1. dizinc stannate [P4122], interstitial Ar atom (Ar_i): DFT-r2SCAN nearest-neighbour Ar–O distance, charge state 0 2.31 angstrom